Simulation summary

We ran HSE06 hybrid DFT on O vacancy in Ba2CaWO6 (I4/m) (site 4e at 0 0 0.27) (remark: further charges may be stable) and found that its donor ionization energy (+1/0) is 0.39 eV.